With HSE06, we obtain for Hf on In's site next to Zn on In's site in bixbyite In2O3 [Ia-3] (charge +1, spin 1/2, on the In site with 6 O at a mean 2.19 Å and the In site with 6 O at a mean 2.19 Å, about C1 symmetry, nucleus: In with 6 O at 2.16 to 2.24 Å, 2.24 Å from the atom with the most spin) (remark: a lower, rearranged state exists; the isotropic part lacks core polarization) an A_iso(¹¹⁵In) of -72.7 MHz and an anisotropic ¹¹⁵In hyperfine interaction constant b (A∥ = a + 2b) of -0.91 MHz.